First-principles data

At the r²SCAN level, Fe substituting for In (site 2 of 2) in InSb-IV (Cmcm) (1 in 12) (remark: doubtful: the cells may differ in a second way, such as a distortion that only some of them made, so their differences needn't come from the stated change) shows a substitution energy of 1.61 eV.
At the HSE06 level, Ge substituting for Sb (site 4 of 4) in In5Al3As4Sb4 (R3m) (1 in 12) (remark: doubtful: it includes the strain energy of another functional's geometry) shows a substitution energy of 1.07 eV.